Simulation summary

Compound, Space group, System, Method, Result
(11-20)-oriented TiNbC2 surface, R-3m, 9.3 Å thick layer, DFT-PBEsol, mean nearest-neighbour distance 2.116 Å; geometric slab thickness excluding atomic radii 7.706 Å; shortest interatomic contact 2.030 Å
ordered Cd0.5Zn0.5Te, P3m1, -, DFT (LDA), calculated maximum gap around the Fermi energy 0.767 eV; calculated energy gap between occupied and unoccupied states 0.767 eV